Calculated properties

## individual Ru ad-atom on Ru(0001) whose topmost layer has one in four atoms replaced by Al
DFT-PBEsol results
remark: functionals disagree on its spin; the added element's arrangement is assumed
d(ad–Ru), shortest, most stable site: 2.35 Å
Δz from the clean surface's topmost atom, at the most stable binding site: 1.50 Å
Bader partial charge at the energetically preferred site: -0.09 e
abs(ms) of the adatom from Hirshfeld partitioning, lowest-energy adsorption site: 0.00 μB